alpha-NbPt3; r2SCAN; C11 432 GPa; C12 174 GPa; C13 201 GPa; C22 461 GPa; C23 185 GPa; C33 430 GPa
Y2Cu2O5 [Pnma, No. 62]; r2SCAN; C44 41.2 GPa; C55 55.8 GPa; C66 44.2 GPa
Hf8RuTe6 [Pmmn, No. 59]; r2SCAN; C11 114 GPa; C12 51.7 GPa; C13 24.1 GPa; C22 136 GPa; C23 37.8 GPa; C33 116 GPa
Rb2NaNpF6 [P-1, No. 2]; r2SCAN; C11 53.8 GPa; C12 21.3 GPa; C13 30.1 GPa; C22 54.3 GPa; C23 30.1 GPa; C33 57.0 GPa
TaIrTe4 [Cm]; r2SCAN+rVV10; C46 -7.6 GPa
V6W5Mn [Immm, No. 71]; r2SCAN; C44 75.0 GPa; C55 120 GPa; C66 70.6 GPa
C2H7AgN6O [P21/c]; r2SCAN+rVV10; C44 6.5 GPa; C55 31.2 GPa; C66 11.0 GPa; C15 45.8 GPa; C25 2.7 GPa; C35 9.8 GPa
Y2OSe2 [Ibam, No. 72]; r2SCAN; C44 29.4 GPa; C55 49.1 GPa; C66 32.4 GPa
BaVF5 [P212121]; r2SCAN+U; C44 18.4 GPa; C55 29.0 GPa; C66 36.8 GPa
ScPdCuZn [F-43m, No. 216]; r2SCAN; C11 145 GPa; C12 111 GPa; C44 49.5 GPa
SrCa6Ag2 [C2/m, No. 12]; r2SCAN; C11 32.3 GPa; C12 18.1 GPa; C13 14.7 GPa; C22 32.5 GPa; C23 19.3 GPa; C33 25.2 GPa
Cs4Co3F10 [P-1, No. 2]; r2SCAN+U; C11 62.9 GPa; C12 26.2 GPa; C13 25.2 GPa; C22 59.9 GPa; C23 27.1 GPa; C33 60.0 GPa